DFT results

According to r²SCAN+SOC, PtV2 in Fmmm has a density of states N(E) averaged over approximately E_F ± 0.2 eV of 1.135 states/eV per atom and an avg. Fermi velocity v_F of 2.938 10⁵ m/s. At the HISS level, Cu2Si in Immm shows a density of states N(E) averaged over approximately E_F ± 0.2 eV of 0.205 states/eV per atom and an avg. Fermi velocity v_F of 10.24 10⁵ m/s.